[HSE06 on r²SCAN geometries] amorphous In-Ga-Zn-O (In:Ga:Zn = 1:3:6), O atom (bonded to 1 In, 1 Ga and 2 Zn; 3.51 Å from the defect) at interstitial H (charge +1; as a hydroxyl; nearest metals Zn at 2.3 Å, Zn at 2.4 Å, Zn at 2.8 Å, Zn at 2.9 Å and In at 2.9 Å) (remark: such values missed their lab check; a learned potential made the glass): ¹⁷O quadrupolar coupling constant C_Q = 1.81 MHz
[r²SCAN+rVV10] low-cristobalite SiO2 (101) facet carrying trimethylsilyloxy groups at 2.4/nm² and OH at 2.4/nm², N atom (in a molecule with no bond to the surface; bonded to 2 C and Mo; one of 2 alike) of intact adsorbed Mo(NtBu)2(NMe2)2, 0.61 nm⁻² coverage (remark: one of several forms of this termination): internuclear distance of the nitrogen-carbon bond = 1.45 Å, internuclear distance of the nitrogen-molybdenum bond = 1.97 Å, perpendicular height above the outermost heavy atom of the adsorbate-free substrate = 0.2 Å
[HSE] O interstitial near the amorphous Al2O3/amorphous InGaZnO4 interface, 3.0 Å into the amorphous InGaZnO4 from interface 2, bonded to 1 In + 1 O + 1 Zn at charge 0, bonded to 1 Al + 2 In + 1 Zn at charge -2, Fermi level at the VBM of amorphous InGaZnO4, against O2 molecules (remark: one site in one model; not converged with the cell's size; its depth differs with its charge; not checked against measurements): formation energy, charge state -1 = 2.91 eV
[r²SCAN] Mo [Im-3m, no. 229], decohesion at a (100) layer of tungsten atoms substituting for molybdenum, W areal density 2.52 nm⁻², i.e. 1 per 4 in-plane primitive cells, uncharged cell, interlayer spacing 1.58 Å at the cut (remark: r2SCAN probably overstates the clean faces' magnetism): cleavage stress σ at an opening of 0.25 Å (unrelaxed) = 32.0 GPa, cleavage stress σ at an opening of 0.45 Å (unrelaxed) = 42.1 GPa, cleavage stress σ at an opening of 0.65 Å (unrelaxed) = 44.3 GPa, cleavage stress σ at an opening of 0.9 Å (unrelaxed) = 41.7 GPa, cleavage stress σ at an opening of 1.4 Å (unrelaxed) = 30.2 GPa, cleavage stress σ at an opening of 2.2 Å (unrelaxed) = 12.8 GPa